crystal; symmetry; functional; bulk modulus B [GPa]; measured
tetragonal Ga4PdIr3Sr2; #115; r2SCAN; 117; -
NbRh2Cu; P4/mmm; r2SCAN; 239; -
rhombohedral NbZr3C2N2; #166; r2SCAN; 263; -
orthorhombic In5Y3; #63; r2SCAN; 63; -
PbC12N4H10Cl2; P-1; r2SCAN+rVV10; 13; -
monoclinic Ru2MgLa2; #15; r2SCAN; 62; -
monoclinic Ga3Pd2Ba2; #12; r2SCAN; 59; -
rhombohedral Y5CN4; #166; r2SCAN; 159; -
monoclinic CoSbTe; #10; r2SCAN; 96; -
TaMoAs4; Cm; r2SCAN; 144; -
tetragonal PdSr4; #139; r2SCAN+rVV10; 17; -
triclinic CuMn2Ti3P6O24; #1; r2SCAN+U; 127; -
cubic Be13Zr; #226; r2SCAN; 127; bulk modulus 122 GPa (D2_3)
orthorhombic Sn6Mg5Ca; #71; r2SCAN; 49; -
RhTe6I3; R-3c; r2SCAN+rVV10; 20; -
monoclinic BiLa4Sb2Se; #10; r2SCAN+rVV10; 60; -
Ru2RhAl3; P4/mmm; r2SCAN; 220; -
ScAu2In; Fm-3m; r2SCAN; 117; -
hexagonal Ga3PtPd2Sc3; #189; r2SCAN; 123; -
tetragonal Pt2FeV; #123; r2SCAN; 213; -
rhombohedral MoCa2BaO6; #148; r2SCAN; 84; -
tetragonal In5NiSr; #123; r2SCAN; 53; -
cubic Au4CaSr3; #229; r2SCAN; 46; -
Cu4ZnFeGe2S8; Amm2; r2SCAN; 83; -
tetragonal Al4CON2; #121; r2SCAN; 187; -
monoclinic Pt3Ge; #12; r2SCAN; 211; -
orthorhombic AlMn4Zr5; #47; r2SCAN; 90; -
tetragonal Yb4As2O; #139; r2SCAN; 70; -
cubic PbCsBO3; #198; r2SCAN; 17; -
tetragonal Ru2FeMn; #123; r2SCAN; 217; -
tetragonal Pd9Mn2Te; #123; r2SCAN; 156; -
triclinic C6H14Cl3N2NaO8; #2; r2SCAN+rVV10; 20; -